{"formula": "SrMn(CO3)2", "sg": "P21", "xc": "r2SCAN+U", "calculated direct band gap [eV]": 4.36}